[GGA-PBEsol] TaNb2W4Ru [R-3m, rhombohedral] (remark: without LO-TO splitting): ω_max(Γ) = 240 cm-1
[GGA-PBEsol] KSrSiO3F [P-6m2, hexagonal] (remark: without LO-TO splitting): ω_max(Γ) = 1110 cm-1
[PET-OMAD-S (machine-learned potential)] AuCu2Sn4 [C2/m, monoclinic] (remark: without LO-TO splitting): ω_max(Γ) = 162 cm-1
[MACE-MPA-0+D3(BJ) (machine-learned potential)] CdLa2MnO6 [R-3] (remark: without LO-TO splitting): ω_max(Γ) = 604 cm-1